transition-state theory on rev-vdW-DF2//r2SCAN+rVV10 run on a-Si3N4 with 4.3 NH2/nm² and 4.3 NH/nm², reaction Ru(tmm)(CO)3 → Ru(tmm)(CO)2* + CO (Ru(tmm)(CO)3 = tricarbonyl(trimethylenemethane)ruthenium) at a full inhibitor layer of pivalic acid (bound by tBuCOOH + NH2* → C5H9O2* + NH3; 3.4 per nm²), less one molecule per cell,, supercell area 1.16 nm², p_gas = 10 Pa (remark: not checked against measurements; an unconfirmed saddle; its edge-sharing tetrahedra may be unusually reactive; one patch of a glass that a learned potential made; the slab has a lower form; with estimated vibrations) finished: log10 of the net rate per site in s⁻¹, ignoring competing reactions (150 °C) = -28.0, log10 of the net rate per site in s⁻¹, ignoring competing reactions (250 °C) = -22.7, log10 of the net rate per site in s⁻¹, ignoring competing reactions (350 °C) = -19.1
ωB97M-V/SMD//B3LYP-D4 run on second transition state in the aqueous cleavage of the Si-N bond of Si(NH2)2F-NHSiH3 (a cluster model of silicon nitride) by acid hydrolysis with H3O⁺, 2 further explicit waters, etchant at 1 mol/L, associative path; at this point: 3 H transfers finished: Si-N Wiberg bond order (bond to the leaving group) = 0.78, intrinsic atomic orbital charge on the central Si = 1.83 e, intrinsic atomic orbital charge on the leaving N = -1.19 e
scalar-relativistic LDA run on free pair of neutral strontium and mercury atoms, lowest-energy electronic solution found, vs. two non-interacting atoms (remark: not checked against measurements) finished: interaction energy (0.8 Å apart) = 679.2 eV, interaction energy (0.9 Å apart) = 416.6 eV, interaction energy (1 Å apart) = 260.9 eV, interaction energy (1.1 Å apart) = 167.4 eV, interaction energy (1.2 Å apart) = 109.8 eV, interaction energy (1.3 Å apart) = 73.35 eV
r2SCAN+rVV10 run on SiH2(NHtBu)2 adsorbed on bare α-Al2O3(0001), molecularly adsorbed at 0.73 per nm² (remark: not checked against measurements; partly dissociated, with a bond stretched by over 18%; a bond of the surface opens) finished: adsorption energy (negative if bound) = -3.21 eV
LAK on r2SCAN geometries run on amorphous phase of In-Ga-Zn-O with 1:1:4 cation stoichiometry, Zn atom (bonded to 4 O; 3.82 Å from the defect) at interstitial H (charge -1; as a hydroxyl; nearest metals Zn at 2.2 Å, Zn at 2.4 Å, Zn at 2.4 Å, Ga at 2.6 Å and In at 2.9 Å) (remark: such values missed their lab check; a learned potential made the glass; it may ionize in a larger cell; metals trap two of the electrons, and in HSE06 such forms are almost never as stable as charge +1; the sign means little, as η is near 1) finished: quadrupole coupling C_Q of ⁶⁷Zn = 24.2 MHz
PW6B95-D3(BJ)//ωB97X-D3(BJ) run on gas-phase reaction WCl5 + cyclo[OSiH2OSiH2OSiH2] → W(OSiH2OSiH2OSiH2Cl)Cl4, second reactant: a molecular model of a siloxane ring of three Si; surface modeled: silica (remark: not checked against measurements; the new group bends back onto the metal, which a surface may not allow; strong spin-orbit coupling is left out; the bond is only partly broken in the product) finished: reaction enthalpy at 298 K = -62.8 kJ/mol
PBEsol + Landauer transport run on Ti on the Ru site at the Σ3 (112)[1-10] symmetric tilt grain boundary of CsCl-type RuAl, GB solute coverage = 4.59 atoms nm⁻² (remark: the same calculation in r2SCAN missed its lab check on pure metals' clean boundaries; the solute changed the boundary's structure; may not be converged) finished: specific resistance added to the clean boundary's = 1.05 fΩ m², specific resistance = 1.67 fΩ m², mean electron reflection probability = 69.6 %, Landauer conductance per area = 0.4157 ×10¹⁵ S/m²
r2SCAN ΔSCF on r2SCAN+rVV10 geometries run on pristine Ru(0001), surface Ru atom (bonded to 9 Ru, and to Cl of the adsorbate; level with the adsorbate-free surface's top heavy atom; one of 5 alike) beside reacted WOCl4 (split into Cl3OW (on Ru) and Cl (on Ru)), 0.99 nm⁻² coverage (remark: its lab check passed, but had no case like this; other products may be lower) finished: core-level Ru 3d5/2 binding energy (from the Fermi level, calibrated to one measured line) = 279.72 eV, core-level Ru 3d5/2 binding-energy shift (relative to the substrate's own line) = -0.28 eV, initial-state part of the Ru 3d5/2 shift (relative to the substrate's own line) = -0.22 eV, final-state (screening) part of the Ru 3d5/2 shift (relative to the substrate's own line) = -0.06 eV
DFT (LDA) run on wurtzite AlN with Mg on 8.33% of the cation sites and Si on 8.33% of the cation sites, (0001) film at -3% biaxial strain, one quasi-random Al40Mg4Si4N48 cell, single domain (remark: the same calculation in r2SCAN+rVV10 missed its lab check) finished: piezoelectric constant d33,f of a clamped film (along its normal) = 2.53 pm/V
r2SCAN-D4/SMD//B3LYP-D4 with 12 explicit outer waters run on [Co(CH2N5)(H2O)5]⁺(aq) + CH2N5⁻(aq) ⇌ [Co(CH2N5)2(H2O)4](aq) + H2O, ligand, in any protonation state: 5-aminotetrazolate (remark: the same calculation in ωB97M-V/SMD missed its lab check; the method's mean absolute error on like measurements is 1.9 log units) finished: log10 of the binding constant at 25 °C = -0.4
hybrid DFT (HSE06) run on bixbyite In2O3 (Ia-3), vanadium (V, which isn't a vacancy) on In's site, on the In site with 6 O neighbours at a mean 2.19 Å, net spin 0 μB at charge +2 and 1 μB at charge +1 (remark: such values missed their lab check) finished: relaxation energy (charge +2, from the geometry of charge +1) = 1.00 eV, Huang Rhys factor (charge +2, from the geometry of charge +1) = 25, effective phonon energy (charge +2, along the +2/+1 configuration coordinate) = 36 meV, relaxation energy (charge +1, from the geometry of charge +2) = 1.16 eV, Huang Rhys factor (charge +1, from the geometry of charge +2) = 31, effective phonon energy (charge +1, along the +2/+1 configuration coordinate) = 34 meV
DFT (r2SCAN) run on H_i defect in amorphous In-Zn oxide, cation ratio In:Zn = 2:1, q = +1, H attached to an O that binds Zn at 2.11 Å, In at 2.35 Å and In at 2.44 Å, with the second-nearest O 2.59 Å from H (remark: a learned potential made the glass; this method's wavenumbers just missed their lab check) finished: harmonic O-H stretch wavenumber = 3665 cm-1, O-H bond length = 0.972 Å, Bader charge of H = 0.57 e